{"compound": "orthorhombic SnGa2AuSr", "space_group": "Imm2, orthorhombic", "system": "(100) facet, 8.7 Å thick film", "method": "PBEsol+D3(BJ)", "workfunction [eV]": 3.84}
{"compound": "trigonal NiPt2Ru3", "space_group": "P3m1, trigonal", "system": "(11-20) facet, 6.8 Å thick film", "method": "DFT-PBEsol", "workfunction [eV]": 4.91}
{"compound": "BaTiH4", "space_group": "R-3m", "system": "(11-20) surface, 3.4 Å film", "method": "DFT-r2SCAN", "workfunction [eV]": 1.75}
{"compound": "InAu2Ni", "system": "(100) film, film thickness ca. 8 Å, Miller indices {110} in the underlying tetragonal lattice, Al substitution at the outermost In positions", "method": "DFT-HSE06", "remark": "doubtful", "workfunction [eV]": 4.72}
{"compound": "Hf2AgCu", "space_group": "P4mm", "system": "(110) surface, 14.1 Å film", "method": "DFT-HSE06", "workfunction [eV]": 4.34}
{"compound": "rhombohedral Au4Nb", "space_group": "R-3m, rhombohedral", "system": "(10-11) facet, 10.0 Å thick film", "method": "DFT-r2SCAN", "workfunction [eV]": 4.84}
{"compound": "La4YGa5", "space_group": "P4/mmm", "system": "(101) surface, 14.4 Å film", "method": "DFT (LDA)", "workfunction [eV]": 3.45}
{"compound": "PtIr2", "system": "(010) film, thickness ≈ 12 Å, Rh substituted for the outermost Ir", "method": "DFT-r2SCAN", "workfunction [eV]": 5.41}
{"compound": "hexagonal ordered InP0.5As0.5", "space_group": "P-6m2, hexagonal", "system": "(11-20) facet, 3.9 Å thick film", "method": "DFT-HSE06", "workfunction [eV]": 5.78}
{"compound": "Ni2MgSi2", "system": "(100) film, film thickness ~11 Å, plane indexed on the ordered lattice, Cd replacing the outermost Mg atoms", "method": "DFT-HSE06", "workfunction [eV]": 4.83}
{"compound": "monoclinic AlAg2", "space_group": "C2/c, monoclinic", "system": "(100) facet, 10.6 Å thick film", "method": "DFT-r2SCAN", "workfunction [eV]": 4.16}
{"compound": "tetragonal Pt2La2Ca", "space_group": "P4/mbm, tetragonal", "system": "(100) facet, 11.9 Å thick film", "method": "DFT-PBEsol", "workfunction [eV]": 2.84}
{"compound": "orthorhombic NbTi5", "space_group": "Amm2, orthorhombic", "system": "(010) facet, 6.5 Å thick film", "method": "DFT-PBEsol", "workfunction [eV]": 3.43}
{"compound": "Ni3Rh2", "system": "(0001) film, approx. thickness: 10 Å, orientation: {111} (parent cubic basis), substitution: Co for outermost Ni", "method": "PBEsol+SOC", "workfunction [eV]": 5.03}
{"compound": "SnZr3", "system": "(001) film, thickness ≈ 10 Å, Al substituted for the outermost Sn", "method": "DFT-PBEsol", "workfunction [eV]": 4.02}
{"compound": "NbTe5", "space_group": "Cmcm", "system": "sheet, 1 layer", "method": "HSE06+D3(BJ)", "remark": "doubtful", "workfunction [eV]": 4.16}
{"compound": "Ta3W2Mo", "system": "(100) film, about 8 Å thick (on the ordered crystal's own axes), with Co for the outermost W", "method": "DFT-HSE06", "workfunction [eV]": 4.01}
{"compound": "Ru2WV3", "system": "(010) film, ~13 Å thick ({110} of the parent cubic lattice)", "method": "DFT-PBEsol", "workfunction [eV]": 4.86}
{"compound": "monoclinic SnRuCe", "space_group": "C2/m, monoclinic", "system": "(001) facet, 14.4 Å thick film", "method": "DFT-HSE06", "workfunction [eV]": 4.14}
{"compound": "hexagonal Ir3VCa2", "space_group": "P63/mmc, hexagonal", "system": "(10-10) facet, 4.7 Å thick film", "method": "r²SCAN+SOC", "workfunction [eV]": 2.95}
{"compound": "CrInS3", "system": "antimony atom occupying a sulfur lattice site (next to 1 Cr and 2 In) in a sheet, 1/12 substitution", "method": "DFT-PBEsol", "remark": "doubtful", "workfunction [eV]": 5.47}
{"compound": "orthorhombic NiPt2Ti3Ge3", "space_group": "Imm2, orthorhombic", "system": "(010) facet, 12.3 Å thick film", "method": "DFT-r2SCAN", "workfunction [eV]": 4.26}
{"compound": "orthorhombic TiTe", "space_group": "Pnma, orthorhombic", "system": "(010) facet, 11.0 Å thick film", "method": "DFT-PBEsol", "workfunction [eV]": 3.91}
{"compound": "La6In2Sb", "system": "(10-10) film, about 8 Å thick (on the ordered crystal's own axes)", "method": "DFT-PBEsol", "workfunction [eV]": 3.16}